r²SCAN gives a dilute Si solute in Sc2Rh5ZnB2 [P4/mbm] (remark: it replaces Zn) an E_sol at the solubility limit of -0.47 eV and a ΔV of -2.3 Å³ per solute atom. r²SCAN gives a dilute Si solute in B2 FeRh [Pm-3m] (remark: it replaces Fe) an E_sol at the solubility limit of 0.16 eV and a ΔV of -2.6 Å³ per solute atom. r²SCAN predicts that Cu as a dilute alloying solute in Pd3B [Pnma] (remark: it replaces Pd) has an E_sol at the solubility limit of 0.24 eV and a ΔV of -2.8 Å³ per solute atom. r²SCAN predicts that a dilute Te solute in Ti3AlC [Pm-3m] (remark: it replaces Al) has an E_sol at the solubility limit of 1.77 eV, a ΔV of 3.2 Å³ per solute atom and a maximum binding energy between the solute and a neighbouring vacancy of 0.91 eV. r²SCAN predicts that a dilute Co solute in RuIr3O8 [Immm] (remark: it replaces Ru) has an E_sol at the solubility limit of 0.36 eV and a ΔV of -5.3 Å³ per solute atom. r²SCAN gives Cu as a dilute alloying solute in L10 IrMn [P4/mmm] (remark: it replaces Ir) an E_sol at the solubility limit of 0.02 eV and a ΔV of -0.2 Å³ per solute atom. r²SCAN gives As as a dilute alloying solute in cubic InSc3 (remark: it replaces In) an E_sol at the solubility limit of 1.18 eV and a ΔV of -9.7 Å³ per solute atom. r²SCAN predicts that a dilute Mg solute on W's site in W2C [P-31m] has an E_sol at the solubility limit of 0.01 eV and a ΔV of 0.8 Å³ per solute atom. r²SCAN predicts that Al as a dilute alloying solute in CoNbAs [Pnma] (remark: it replaces As) has an E_sol at the solubility limit of 0.60 eV and a ΔV of 0.3 Å³ per solute atom. r²SCAN gives Cu as a dilute alloying solute in GaMg2Li [Fm-3m] (remark: it replaces Ga) an E_sol at the solubility limit of -0.11 eV, a ΔV of -6.7 Å³ per solute atom and a maximum binding energy between the solute and a neighbouring vacancy of -0.06 eV. r²SCAN predicts that dilute N_C in LaB2C2 [P4/mbm] has an E_sol at the solubility limit of 1.16 eV, a ΔV of -2.9 Å³ per solute atom and a maximum binding energy between the solute and a neighbouring vacancy of 1.53 eV. r²SCAN predicts that Co as a dilute alloying solute in Chevrel-phase Mo3S4 (remark: it replaces Mo) has an E_sol at the solubility limit of 0.72 eV and a ΔV of 1.7 Å³ per solute atom. r²SCAN predicts that Fe as a dilute alloying solute in Ir2SmSi2 [I4/mmm] (remark: it replaces Ir) has an E_sol at the solubility limit of -0.05 eV and a ΔV of -2.6 Å³ per solute atom. r²SCAN gives a dilute Cu solute in Sr2RhO4 [I41/acd] (remark: it replaces Rh) an E_sol at the solubility limit of 0.73 eV, a ΔV of -1.8 Å³ per solute atom and a magnetic moment m of the solute of 0.8 μ_B. r²SCAN predicts that Ta as a dilute alloying solute in CrB-type YGe (remark: it replaces Y) has an E_sol at the solubility limit of 1.33 eV and a ΔV of -15.9 Å³ per solute atom. r²SCAN gives Cu as a dilute alloying solute in Mn23C6 [Fm-3m] (remark: it replaces Mn) an E_sol at the solubility limit of -0.31 eV and a ΔV of 0.2 Å³ per solute atom. r²SCAN predicts that As as a dilute alloying solute in dichromium boride (Cr2B) [I4/mcm] (remark: it replaces Cr) has an E_sol at the solubility limit of 2.73 eV and a ΔV of 4.5 Å³ per solute atom. r²SCAN gives a dilute Mn solute in MoRu7 [P-6m2] (remark: it replaces Ru) an E_sol at the solubility limit of 0.36 eV, a ΔV of -0.2 Å³ per solute atom and a magnetic moment m of the solute of 3.2 μ_B. r²SCAN gives a dilute Al solute in LaNiSn [Pnma] (remark: it replaces Sn) an E_sol at the solubility limit of 1.11 eV and a ΔV of -6.1 Å³ per solute atom. r²SCAN predicts that Mn as a dilute alloying solute in AgCu3 [P4/mmm] (remark: it replaces Ag) has an E_sol at the solubility limit of 0.00 eV, a ΔV of -2.1 Å³ per solute atom and a magnetic moment m of the solute of 4.1 μ_B. r²SCAN predicts that Si as a dilute alloying solute in Ti3AlN4 [Pm-3m] (remark: it replaces Ti) has an E_sol at the solubility limit of 1.73 eV and a ΔV of -3.2 Å³ per solute atom. r²SCAN predicts that Al as a dilute alloying solute in PdIrB [Fdd2] (remark: it replaces Pd) has an E_sol at the solubility limit of -0.08 eV and a ΔV of -0.2 Å³ per solute atom. r²SCAN gives V as a dilute alloying solute in Ti7Ga2O6 [C2/m] (remark: it replaces Ti) an E_sol at the solubility limit of 0.24 eV, a ΔV of -0.5 Å³ per solute atom and a magnetic moment m of the solute of 1.6 μ_B. r²SCAN gives Cu as a dilute alloying solute in L12-ordered IrMn3 (remark: it replaces Ir) an E_sol at the solubility limit of 0.09 eV and a ΔV of -0.3 Å³ per solute atom. r²SCAN predicts that Cu as a dilute alloying solute in Al12Mg17 [I-43m] (remark: it replaces Al) has an E_sol at the solubility limit of 0.48 eV and a ΔV of -8.6 Å³ per solute atom. r²SCAN gives Cr as a dilute alloying solute in 211 MAX phase vanadium aluminium carbide (remark: it replaces V) an E_sol at the solubility limit of 0.44 eV, a ΔV of -1.0 Å³ per solute atom and a magnetic moment m of the solute of 1.5 μ_B. r²SCAN predicts that dilute B_Si in Ti5Si [R32] has an E_sol at the solubility limit of 1.96 eV and a ΔV of -7.4 Å³ per solute atom. r²SCAN gives Sr as a dilute alloying solute in Ti3P-type Nb3Si [P42/n] (remark: it replaces Nb) an E_sol at the solubility limit of 4.00 eV and a ΔV of 12.8 Å³ per solute atom. r²SCAN gives P as a dilute alloying solute in beta1-AlCu3 [Fm-3m] (remark: it replaces Al) an E_sol at the solubility limit of 1.27 eV and a ΔV of -0.1 Å³ per solute atom. r²SCAN predicts that dilute N_Se in zirconium silicon selenide (ZrSiSe) [P4/nmm] has an E_sol at the solubility limit of 2.33 eV and a ΔV of -11.9 Å³ per solute atom. r²SCAN gives Mn as a dilute alloying solute in RuMg7Y3 [P63/mmc] (remark: it replaces Mg) an E_sol at the solubility limit of 0.36 eV, a ΔV of -6.4 Å³ per solute atom and a magnetic moment m of the solute of 4.3 μ_B. r²SCAN predicts that Cu as a dilute alloying solute in SnPd2Y [Fm-3m] (remark: it replaces Y) has an E_sol at the solubility limit of 0.39 eV and a ΔV of -11.1 Å³ per solute atom.